Simulation summary

Formula  Symmetry  Theory  ΔEf [eV atom⁻¹]
tetragonal FeNiBe2 intermetallic  #123  r2SCAN  -0.28
cubic BeB7P8  #216  r2SCAN  -0.39
rhombohedral AlGe8Sb  #160  r2SCAN+rVV10  0.00
Na3Li2CaNbNiAs4  P1  r2SCAN+rVV10  -0.75
orthorhombic ZnSnSe3 (zinc tin selenide)  #20  r2SCAN+rVV10  -0.56
tetragonal AlPSe4  #82  r2SCAN  -0.48
ScGeO  P4/nmm  PBEsol  -2.17
orthorhombic Ba2IrO3 (barium iridium oxide)  #71  r2SCAN  -2.12
tetragonal LiAg2Sb (lithium silver antimonide)  #139  r2SCAN  -0.21
orthorhombic SrMgCd2O4 (strontium magnesium cadmium oxide)  #31  r2SCAN  -2.02
Ag2Mg5Cd3I12Br6  P321  r2SCAN+rVV10  -1.02
tetragonal TiOSe  #87  r2SCAN+rVV10  -2.24
rhombohedral FeScAl(PO4)3  #161  r2SCAN+U  -2.76
orthorhombic ordered Ge0.75Si0.25O2  #65  r2SCAN0  -2.12
tetragonal YB2C2  #140  r2SCAN  -0.52
rhombohedral Sb2Te5  #166  optB86b-vdW  -0.01